Simulation summary

Experimentally, NaBiSe2 (NaCl type, disordered cations, Fm-3m) has a density of 6.4 g/cm³ (powder, pycnometer). At the DFT-PBEsol level, NaBiSe2 (R3m) shows a length of lattice vector a of 4.912 Å, a c-axis length of 19.18 Å, a D_calc of 4.847 g/cm^3, an average distance from each atom to its closest neighbor of 2.730 Å and a shortest nearest-neighbor distance of 2.592 Å.
According to PBE+D3(BJ), a nanosheet of Sc2Te3 (#166) (1 layer) has a cleavage energy Ecl of 0.4 J/m^2.
At the PBE+D3(BJ) level, a nanosheet of InBi2SbTe6 (#8) (1 layer) shows a formation energy from the elements of -0.1 eV/atom.
At the DFT-PBEsol level, the (101) Ta2Si surface (#140) (7.8 Å film) shows a work function of 4.1 eV.
At the PBE+D3 level, a (11-20)-cut slab of GaP (about 8 Å thick) shows a conduction band minimum below the vacuum level of 3.7 eV.
At the r²SCAN+D3(BJ) level, Te-site Bi (site 3 of 8) in Mo3ZrTe8 (#6) (1 in 16) shows a DOS within ~0.4 eV of EF of 0.470 states/eV per atom.
At the PET-OMat-S (machine-learned potential) level, a neutral Si vacancy in beta-ZrSi (Cmcm) (24-atom cell, Si-rich) shows a formation energy of 2.5 eV.
At the DFT-r2SCAN level, Ga6N5P (Cm) shows a formation energy from the elements of -0.5 eV/atom.
At the SevenNet-0 (machine-learned potential) level, a neutral O vacancy (next to 4 Sn) in MgSnO2 (P21/m) (32-atom cell, from the pure elements) (remark: doubtful: it includes the strain energy of another functional's geometry) shows a formation energy of 3.7 eV.
According to DFT (LDA), a nanosheet of GaTe has a conduction band minimum below the vacuum level of 4.0 eV.
At the DFT (LDA) level, Sb-site Pb (site 2 of 2) in a sheet of BiSb3O4Br4 (1 in 6) (remark: doubtful) shows a work function of 6.7 eV.
At the DFT-PBEsol level, the (10-10) surface of PtCrSb2 (P-3m1) (10.7 Å film) shows a DOS within ~0.2 eV of EF of 0.499 states/eV per atom, a spin polarization near the Fermi level of 26.62 % and a largest local magnetic moment (spin contribution) of 3.001 Bohr magnetons.
According to DFT (LDA), a neutral N vacancy (site 2 of 4) in Sc2InN3 (C2/m) (24-atom cell) has a theoretical E_LUMO − E_HOMO of 0.000 eV.
According to vdW-DF-cx, the (110) surface of CoCuAl2 (P4/mmm) (6.1 Å film) (remark: doubtful) has a largest local magnetic moment (spin contribution) of 0.178 Bohr magnetons.
According to DFT-r2SCAN, the (100) Nb3TaN4 surface (#44) (5.9 Å film) (remark: doubtful: it includes the strain energy of another functional's geometry) has a specific surface energy of 2.8 J/m^2.
According to LAK, In-site Cd (next to 3 As and 3 P) in In3P2As (#164) (8.33% Cd) has a DOS within ~0.4 eV of EF of 0.437 states/eV per atom.
At the PBE+D3(BJ) level, a sheet of As2Se3 (C2/m) (1 layer) shows a conduction band minimum below the vacuum level of 4.3 eV.
At the SevenNet-l3i5+D3(BJ) (machine-learned potential) level, Ta2Ba3O8 (#166) shows a modulus of rigidity (Hill average) of 24.69 GPa, a Hill Young's modulus EH of 66.36 GPa, a C11 of 90.66 GPa, a C12 of 40.92 GPa, a C13 of 61.24 GPa and a C33 of 176.2 GPa.
According to DFT-PBE, the (11-20) CdPbTe2 surface (#166) (4.4 Å film) has a conduction band minimum below the vacuum level of 3.8 eV.
According to DFT-r2SCAN, Au substituting for Zn in BeZnO2 (I-42d) (1 in 10) (remark: doubtful: it includes the strain energy of another functional's geometry) has a substitutional energy of 5.1 eV.
At the DFT-PBE level, a nanosheet of HfSSe (#156) (3 layers) (remark: doubtful) shows an IP of 6.0 eV.
Experimentally, bulk GaTlSe2 (C2/c) has a band gap of 1.93 eV (indirect). At the DFT-PBEsol level, the (100) GaTlSe2 surface (#140) (3.9 Å film) shows a theoretical electronic band gap of 0.9 eV.
At the HSE06@PBE level, a nanosheet of tetradymite-type Bi2Se2Te (1 layer) shows a conduction band minimum below the vacuum level of 4.5 eV.
According to HSE06@PBE, the (010) NbTaLi2O6 surface (#38) (9.8 Å film) has a conduction band minimum below the vacuum level of 3.7 eV.